* SrTaP2Cl [Ima2]: DFT-PBEsol density 5.342 g/cm³, mean distance to the nearest neighbour 2.500 Å, lattice constant a 9.753 Å, lattice constant b 6.939 Å, lattice constant c 6.724 Å, mean distance from the Sr site to its 3 nearest neighbours 3.025 Å
* CdSe2Sn [P3m1], using the CdZnSe2 cell parameters: DFT-PBEsol calculated band gap 0.00 eV